DFT results

Q: What does r2SCAN give for InScY (P63/mmc)?
A: The electric field gradient (EFG) Vzz at indium nuclei is 6.15 ×10²¹ V/m², the EFG asymmetry parameter η at the In site is 0.00, the absolute value of the nuclear quadrupole coupling constant of indium is 115 MHz and the highest In NQR frequency is 19.1 MHz.

Q: What does HSE06 give for CaC2S2O6F6 (R-3)?
A: The calculated energy gap is 8.56 eV.

Q: What does r2SCAN give for IrBaO4 (P-1)?
A: The Bader partial charge averaged over Ba sites is 1.67 e, the Bader partial charge averaged over Ir sites is 2.17 e and the Bader partial charge averaged over O sites is -0.96 e.

Q: What does r2SCAN+U shifted to the HSE06 gap give for W2NiLi2O8 (P-1)?
A: The threshold energy for direct absorption of 1 per micrometer is 4.72 eV, the calculated optical absorption onset relative to Eg is 0.07 eV, the threshold energy for direct absorption of 10 per micrometer is 5.05 eV, the direct-transition absorption coefficient α(589 nm) is 0.00 per μm and the photovoltaic efficiency limit of a 0.5 μm film from direct optical transitions is 0.0 %.

Task: estimate the r2SCAN result for AlGa8Mg2 (P4/mmm) (remark: metallic, and in good metals electrons carry most of the heat).
Answer: ratio of bulk to shear moduli (K/G) 3.77, longitudinal sound velocity vL 3.91 km/s, transverse wave speed cT 1.73 km/s, mean acoustic wave velocity 1.95 km/s, θD 221 K and minimal lattice thermal conductivity (k_min) 0.59 W m-1 K-1

Q: What does r2SCAN give for LaPtAg2 (Cmcm)?
A: The stiffness coefficient c11 is 127 GPa, the stiffness coefficient c12 is 75.4 GPa, the stiffness coefficient c13 is 91.4 GPa, the stiffness coefficient c22 is 159 GPa, the stiffness coefficient c23 is 75.0 GPa and the stiffness coefficient c33 is 92.8 GPa.

Task: estimate the r2SCAN result for IrY5S4 (I4/mmm).
Answer: real part of the dielectric function at 633 nm -1.5 and imaginary part of the dielectric constant at a wavelength of 633 nm 5.1

Q: What does r2SCAN+U give for ScFeF6 (R-3)?
A: The stiffness coefficient c15 is -2.2 GPa.

Q: What does HSE06 give for C11H11ClN2O6S (P-1)?
A: The calculated energy gap is 4.24 eV.

Q: What does r2SCAN give for InLa (Pmma)?
A: The formation energy is -0.65 eV per atom.

Q: What does r2SCAN give for Zr4Ge3Si (Pm)?
A: The electric field gradient (EFG) Vzz at silicon nuclei is -2.55 ×10²¹ V/m² and the EFG asymmetry parameter η at the Si site is 0.31.

Task: estimate the r2SCAN + SOC result for C12H8O4 (P-1).
Answer: magnitude of the valence-band spin splitting 0.00 meV, valence-band spin-splitting strength αv 0.00 eV Å, conduction-band spin splitting 0.00 meV and spin-splitting coefficient α for conduction electrons 0.00 eV Å

Task: estimate the HSE06 result for La7AsS5 (Cmcm).
Answer: calculated energy gap 0.00 eV

Task: estimate the r2SCAN+rVV10 result for UCu2Cs2S4 (C2/m).
Answer: Bader partial charge averaged over Cs sites 0.78 e, Bader partial charge averaged over Cu sites 0.48 e, Bader partial charge averaged over U sites 2.04 e and Bader partial charge averaged over S sites -1.14 e

Q: What does HSE06 give for Ca2PdNbO6 (P21/m)?
A: The calculated energy gap is 1.58 eV.

Q: What does r2SCAN give for In2Mg3Sr2 (C2/m)?
A: The stiffness coefficient c46 is -4.6 GPa.

Task: estimate the r2SCAN result for PtIrRhFe (Pmmm).
Answer: stiffness coefficient c44 157 GPa, stiffness coefficient c55 191 GPa and stiffness coefficient c66 194 GPa

Q: What does r2SCAN+rVV10 give for UGeSe4 (P2/m)?
A: The formation energy is -0.69 eV per atom.

Q: What does r2SCAN+rVV10 give for Bi3PbIn4 (I4/mcm)?
A: The mean atomic volume is 29.1 Å^3/atom.

Task: estimate the r2SCAN result for Ca2Ag2Al3 (C2/m).
Answer: CIE 1976 lightness 82, CIELAB a* 1, CIELAB b* 1 and C* (CIELAB color) 1

Q: What does r2SCAN give for Au4PdMg5 (P4/mmm)?
A: The DOS at EF with SOC is 0.27 per eV per atom.

Task: estimate the r2SCAN result for Ag2BiF6 (C2/m).
Answer: average silver spin moment with its induced spin polarisation included 0.50 μ_B

Task: estimate the r2SCAN+rVV10 result for GaLaSe3 (C2/m).
Answer: modulus of rigidity (G) 25.9 GPa, tensile modulus 67.2 GPa, Poisson ratio (ν) 0.29, D_calc 5.62 g/cm³, bulk modulus B 52.7 GPa and universal anisotropy factor AU 0.66

Task: estimate the HSE06 result for MnSrOS (Cmc21).
Answer: calculated minimum direct band gap 3.74 eV

Task: estimate the r2SCAN+rVV10 result for strontium thioindate (Fddd).
Answer: In–S nearest-neighbor distance 2.42 Å and Sr–S nearest-neighbor distance 3.08 Å

Q: What does HSE06 give for LiSr2CuN2 (P42/mnm)?
A: The calculated minimum direct band gap is 1.32 eV and the bandgap calculated with spin–orbit coupling (SOC) is 1.32 eV.

Q: What does r2SCAN give for Pd7As2Se2 (C2/m)?
A: The imaginary part of the interband dielectric function at 0.5 eV is 61, the imaginary part of the interband dielectric function at 0.75 eV is 50, the imaginary part of the interband dielectric function at 1 eV is 37, the imaginary part of the interband dielectric function at 1.25 eV is 28, the imaginary part of the interband dielectric function at 1.5 eV is 24 and the imaginary part of the interband dielectric function at 2 eV is 16.

Q: What does r2SCAN+rVV10 give for Ca4SbS2 (Cmcm)?
A: The electron effective mass mn* (density of states) is 0.47 m_e, the effective DOS Nc (T = 300 K) is 8.1e+18 cm^-3, the splitting between the lowest CB and the next like-spin CB is 0.17 eV, the hole eff. mass is 2.9 m_e, the density of states effective mass of holes is 4.2 m_e and the effective density of states in the valence band at 300 K is 2.2e+20 cm^-3.

Task: estimate the r2SCAN + SOC result for LuO2H2Br (Pnma).
Answer: magnitude of the valence-band spin splitting 0.00 meV, valence-band spin-splitting strength αv 0.00 eV Å, conduction-band spin splitting 0.00 meV and spin-splitting coefficient α for conduction electrons 0.00 eV Å

Q: What does r2SCAN give for Ag9YCa2 (R-3m)?
A: The electric field gradient (EFG) Vzz at calcium nuclei is -0.25 ×10²¹ V/m², the EFG asymmetry parameter η at the Ca site is 0.00, the absolute value of the nuclear quadrupole coupling constant of calcium is 0.243 MHz, the highest Ca NQR frequency is 0.052 MHz, the electric field gradient (EFG) Vzz at yttrium nuclei is 5.90 ×10²¹ V/m² and the EFG asymmetry parameter η at the Y site is 0.00.

Q: What does r2SCAN+rVV10 give for Bi3PdBa2 (Pmm2) (remark: metallic, and in good metals electrons carry most of the heat)?
A: The ratio of bulk to shear moduli (K/G) is 3.78, the longitudinal sound velocity vL is 2.58 km/s, the transverse wave speed cT is 1.14 km/s, the mean acoustic wave velocity is 1.29 km/s, the θD is 117 K and the minimal lattice thermal conductivity (k_min) is 0.25 W m-1 K-1.

Task: estimate the r2SCAN result for NiPd4Cu (P4/mmm).
Answer: mean Ni Bader volume 10.5 Å^3, mean Pd Bader volume 15.2 Å^3 and mean Cu Bader volume 11.0 Å^3